DFT results

tetragonal EuCuSF (P4/nmm, #129) was studied in r2SCAN, where its enthalpy of formation equals -2.28 eV atom⁻¹.
trigonal SrScZn$_2$Ga$_2$ (P$\bar{3}$m1, #164) was studied in PBEsol, where its enthalpy of formation equals -0.50 eV atom⁻¹.